Simulation summary

Within r²SCAN, a Ga atom (bonded to 4 O; 3.20 Å from the defect) at an O vacancy holding two H (charge 0; as two H on metals; the missing O was bonded to 2 In, 1 Ga and 1 Zn; nearest metals Zn at 2.0 Å, Ga at 2.4 Å, In at 2.5 Å, In at 2.5 Å and Ga at 3.3 Å) in InGaZnO4 in a low-density amorphous state at 4.75 g/cm³ (remark: such values missed their lab check; a learned potential made the glass) is found to have a ⁷¹Ga C_Q of -18.7 MHz and a η (EFG) of 0.14.